We ran HISS on a (010)-oriented surface of Ta₃Hf₂Si₄ in P2₁/c (10.2-Å-thick slab) and found that its E_vac − E_F is 3.65 eV.
We ran r2SCAN+rVV10 on a (110)-oriented surface of L10 FeNi (7.0-Å-thick slab) and found that its E_vac − E_F is 4.68 eV.
When the (110) surface of CaMgAuIn in C2/m (12.4 Å film) is calculated with DFT-PBEsol, the E_vac − E_F is 3.89 eV.
When a (110)-oriented surface of Hf₅CN₄ in I4/mmm (9.0-Å-thick slab) is calculated with DFT (LDA), the E_vac − E_F is 2.47 eV.
We ran DFT (r2SCAN) on a film with its surfaces parallel to the (010) planes of In₅AgLa₆ (film thickness ~8 Å, {110}-oriented with respect to the parent cubic axes, Al in place of the outermost In) and found that its E_vac − E_F is 3.37 eV.
We ran HISS on a (112̄0)-oriented surface of Bi₂PtSe in R3̄m (5.9-Å-thick slab) and found that its E_vac − E_F is 4.63 eV.
We ran hybrid DFT (HSE06) on a film with its surfaces parallel to the (110) planes of RhMnZr₂ (ca. 11 Å thick, outermost manganese exchanged for iron) and found that its E_vac − E_F is 4.11 eV.
We ran HISS on a (101)-oriented surface of Rh₂IrTi₃ in P4/mmm (8.4-Å-thick slab) and found that its E_vac − E_F is 3.63 eV.
When a (110)-oriented surface of Ni₈Ir₂Fe in C2/m (6.8-Å-thick slab) is calculated with DFT (r2SCAN) (remark: doubtful), the E_vac − E_F is 4.70 eV.
When a (100)-oriented surface of RhIr₃ in I4/mmm (9.5-Å-thick slab) is calculated with HISS, the E_vac − E_F is 5.83 eV.
When the (110) surface of Ti2NiAu in P4mm (6.7 Å film) is calculated with hybrid DFT (HSE06), the E_vac − E_F is 4.33 eV.
When the (001) surface of PoSe3 in Im-3m (17.6 Å film) is calculated with DFT-PBEsol, the E_vac − E_F is 4.93 eV.
We ran BLYP on the (11-20) surface of CaHg2 in P6/mmm (12.2 Å film) and found that its E_vac − E_F is 2.25 eV.
We ran DFT (r2SCAN) on a (110)-oriented surface of SnInSr₂ in Fm3̄m (5.6-Å-thick slab) and found that its E_vac − E_F is 2.76 eV.
We ran DFT (r2SCAN) on a (0001)-oriented surface of Co₄Fe in R3̄m (12.0-Å-thick slab) and found that its E_vac − E_F is 4.30 eV.
We ran DFT (LDA) on a (112̄0)-oriented surface of Cu₂NiCo in R3m (5.0-Å-thick slab) and found that its E_vac − E_F is 4.38 eV.